First-principles data

clean, distorted cubic TaN(100) surface, surface Ta atom (bonded to 5 N, and to N of the adsorbate; 0.6 Å below the adsorbate-free surface's top heavy atom; one of 2 alike) beside intact adsorbed SiH2(NHtBu)2, adsorption density 0.65 nm⁻²
functional: r2SCAN ΔSCF on r2SCAN+rVV10 geometries
remark: its lab check passed, but had no case like this; the thin slab distorts; the surface is metastable, as it has a lower form; the slab is probably too thin, so it may be 0.4 eV off; its calibration, in a metal, may not carry over
core-level Ta 4f7/2 binding energy (from the Fermi level, calibrated to one measured line): 23.78 eV

bare Ta(110), surface Ta atom (bonded to H and 10 Ta; level with the adsorbate-free surface's top heavy atom; one of 2 alike) beside reacted MgCp2 (split into C10H8Mg (on Ta) and 2 × H (on Ta)), coverage 0.81 per nm²
functional: PBEsol ΔSCF on r2SCAN+rVV10 geometries
remark: its lab check passed, but had no case like this; other products may be lower
core-level Ta 4f7/2 binding energy (from the Fermi level, calibrated to one measured line): 21.91 eV
core-level Ta 4f7/2 binding-energy shift (relative to the substrate's own line): 0.35 eV